First-principles data

## transition state 4 for HF₂⁻-mediated Zr-O bond scission in Zr(OH)₃-OZr(OH)₃, a cluster model of ZrO₂, in aqueous solution, 2 further explicit waters, etchant at 1 mol/L, a path on which the metal first binds the new group; at this point: Zr-O breaks
ωB97M-V/SMD//B3LYP-D4 results
Zr–O(leaving group) Wiberg bond index: 0.06
intrinsic atomic orbital partial charge on the central zirconium atom: 1.84 e
partial charge on the leaving oxygen from intrinsic atomic orbital analysis: -0.88 e